Simulation summary

crystal & space group & system & theory & remark & result \\
\hline
rhodium monosilicide & Pnma & vacancy-mediated Si self-diffusion jump, jump vector (-0.37, -0.5, 0.11) in fractional coordinates, jump length 2.66 Å & LAK + a wind-force scattering model & the same calculation in r2SCAN missed its lab check; may be far off, as the crystal has few carriers; its sign is often wrong in transition metals & electromigration wind-force coefficient K, Z*$_{wind}$ × ρ, with j parallel to the jump vector (negative = force in the direction of electron flow) -337 uOhm cm \\
Sc single atom + 2 V_S2 (adjacent columns) in free-standing 1H-WS$_{2}$ monolayer & - & adatom at its adsorption site, supercell with 77 sheet atoms & HSE06+rVV10 on r2SCAN+rVV10 geometries & - & highest occupied eigenvalue aligned to the electrostatic vacuum potential on the atom's side -5.07 eV; E$_{LUMO}$ vs. vacuum level on the side with the atom -4.29 eV \\
elemental silicon & Fd$\bar{3}$m & 30° Shockley partial dislocation with an Co interstitial, Burgers vector 1/6⟨112⟩, line along ⟨110⟩, glide plane (111), core structure: glide set, with its core atoms paired along the line, one defect per 15.4 Å of line & DFT (r2SCAN) & not checked against measurements & Fermi level above the bulk VBM at which the defect at the core changes between charge states 0 and -1 0.53 eV; bulk defect level (+1/0) above E$_{v}$ 0.55 eV \\
loss of one H atom from adsorbed CHNH$_{2}$ to the Ir(111) surface, leaving CNH$_{2}$* and H* & - & - & harmonic transition-state theory on rev-vdW-DF2 & this method missed its lab check on barriers & log10(k$_{f}$/s⁻¹) at 200 °C 5.7; log10(k$_{f}$/s⁻¹) at 300 °C 7.2; log10(k$_{f}$/s⁻¹) at 400 °C 8.3; log10 k$_{b}$ (s⁻¹ per site, unit coverages) at 300 °C 2.2 \\
4H-SiC & P63mc & Al on Si's site, 4H polytype, hexagonal (h) Si site, charge -1 & hybrid DFT (HSE06) & - & on-site IFC of Al (softest axis) 20.1 eV/Å²; intermediate principal value of the onsite force-constant tensor Φ$_{ii}$ of the aluminum atom 20.7 eV/Å²; on-site force constant of Al along the stiffest direction 20.7 eV/Å² \\
bare Mo(110) surface & - & C atom (bonded to 3 H and N; one of 6 alike) of intact adsorbed HfCp(NMe2)3, θ = 0.89 nm⁻² & RPBE ΔSCF on r2SCAN+rVV10 geometries & its lab check passed, but had no case like this & C 1s binding energy (referenced to the Fermi level, calibrated to one measured line) 285.60 eV \\
hydrogen interstitial (H_i) in amorphous Ga-Zn oxide with Ga:Zn = 1:5 & - & H attached to Zn (1.77 Å) and a second Zn (1.78 Å), 2.58 Å from the closest O, charge state q = -1 & DFT (r2SCAN) & a learned potential made the glass; this method's wavenumbers just missed their lab check & highest harmonic vibrational frequency of H 1370 cm-1; H Bader charge -0.47 e \\
bare W(110) & - & bis(ethylbenzene)molybdenum adsorbed on a full inhibitor layer of trimethoxy(propyl)silane (bound by Si(nPr)(OMe)3 → SiC5H13O2* + CH2O* + ½ H2; 2.0 per nm²), less one molecule per cell,, 1.48 nm² cell & transition-state theory on r2SCAN+rVV10 & not checked against measurements; the reference layer relaxed to a lower form; with estimated vibrations & Arrhenius activation energy of molecular desorption at 250 °C 1.99 eV; log₁₀ of the Arrhenius prefactor for desorption of the intact molecule, in s⁻¹, at 250 °C 19.9; log10 of the rate coefficient for molecular desorption in s⁻¹ at 150 °C -3.9; log10 of the rate coefficient for molecular desorption in s⁻¹ at 250 °C 0.7; log10 of the rate coefficient for molecular desorption in s⁻¹ at 350 °C 3.8 \\
Co(tmeda)Cl2 adsorbed on Al/Co-terminated CoAl(110) & - & tmeda: tetramethylethylenediamine & detailed balance with unit sticking on optB88-vdW//rev-vdW-DF2 & the same calculation in rev-vdW-DF2 missed its lab check on binding energies; some starts fell apart, so it may be short-lived & log10 of the thermal desorption rate constant k$_{des}$ in s⁻¹ at 200 °C -2.1; log10 of the thermal desorption rate constant k$_{des}$ in s⁻¹ at 300 °C 1.5; log10 of the thermal desorption rate constant k$_{des}$ in s⁻¹ at 400 °C 4.0 \\
gas-phase dissociative electron attachment e⁻ + Ru(CO)3(NMe3) → Ru(CO)2(NMe3)⁻ + CO & - & - & r2SCAN-D4//ωB97X-D3(BJ) & not checked against measurements & thermochemical onset at 0 K 1.19 eV \\
rearranged form of amorphous SiO2 with F, after adsorbing 4.1 HF per nm² & - & reaction HF(g) → HF(surface, split or whole), 1.45 nm² cell & (RPA+rSE)@PBEsol//r2SCAN+rVV10 & not checked against measurements; a rebuilt layer, which a real surface needn't reach; one patch of a glass that a learned potential made & mean ΔE$_{rxn}$ from zero up to this coverage -0.71 eV \\
gas-phase reaction Si(CH2Ph)Cl3 → SiCl3 + CH2Ph & - & - & a collision-limit estimate on ωB97M(2)//PBE0-D3(BJ) & not checked against measurements & log₁₀ of the upper-bound high-pressure-limit rate coefficient in s⁻¹ at 200 °C -18.6; log₁₀ of the upper-bound high-pressure-limit rate coefficient in s⁻¹ at 300 °C -11.9; log₁₀ of the upper-bound high-pressure-limit rate coefficient in s⁻¹ at 400 °C -7.1 \\
bare Cu(111) surface & - & surface Cu atom (bonded to H and 9 Cu; level with the adsorbate-free surface's top heavy atom; one of 2 alike) beside the adsorbed product of the step SiH4 → SiH3* + H*, θ = 1.14 nm⁻² & r2SCAN ΔSCF on r2SCAN+rVV10 geometries & its lab check passed, but had no case like this; the product may have lower forms & Cu 2p3/2 binding energy (referenced to the Fermi level, calibrated to one measured line) 932.71 eV; ΔE$_{B}$(Cu 2p3/2) relative to the substrate line -0.09 eV; initial-state part of BE(Cu 2p3/2) − BE(substrate Cu 2p3/2) -0.13 eV; final-state contribution to the Cu 2p3/2 core-level shift relative to the substrate peak 0.04 eV \\
the gas-phase silylation WH2Cp2 + SiH4 → WH2(SiH3)Cp + CpH & - & - & transition-state theory with Eckart tunneling on ωB97M-V//ωB97X-D3(BJ) & not checked against measurements; in ωB97M-V at 300 °C it's limited by the products' separation, so only an upper bound; a ground state's spin is unsure; needs a change of spin, so may be far slower; strong spin-orbit coupling is left out & log10 of the high-pressure rate constant k$_{∞}$ (cm³ molecule⁻¹ s⁻¹) on the singlet potential energy surface at T = 100 °C -47.1; log10 of the high-pressure rate constant k$_{∞}$ (cm³ molecule⁻¹ s⁻¹) on the singlet potential energy surface at T = 200 °C -38.2; log10 of the high-pressure rate constant k$_{∞}$ (cm³ molecule⁻¹ s⁻¹) on the singlet potential energy surface at T = 300 °C -32.3; log10 of the high-pressure rate constant k$_{∞}$ (cm³ molecule⁻¹ s⁻¹) on the singlet potential energy surface at T = 400 °C -28.4 \\
gaseous butanethiol (BuSH) & - & S atom (bonded to H and C), isolated molecular species & r2SCAN ΔSCF on r2SCAN+rVV10 geometries & - & S 2p3/2 binding energy (referenced to the vacuum level, calibrated to one measured line) 169.04 eV; S 2p3/2 core-level shift with respect to S bound to 2 H atoms in gaseous H$_{2}$S -1.16 eV; ΔBE_initial(S 2p3/2) vs. S bonded to 2 H in H$_{2}$S(g) -0.46 eV; final-state term of ΔBE(S 2p3/2) vs. gas-phase H$_{2}$S (reference S bonded to 2 H) -0.70 eV \\
substitutional chlorine impurity (Cl_O) in amorphous In-Ga-Zn-O of composition In:Ga:Zn = 1:3:6 & - & on O site, pre-defect bond distances to Ga/Zn/Zn = 1.82/1.87/1.94 Å, E$_{C}$ − E$_{F}$ = 0, w.r.t. ½Cl$_{2}$ and ½O$_{2}$ & DD-PBE0 & a learned potential made the glass; not checked against measurements; one site in one model; the ion has left its site, so it's more like an interstitial near a neutral vacancy & E$_{form}$, charge state -1 1.90 eV \\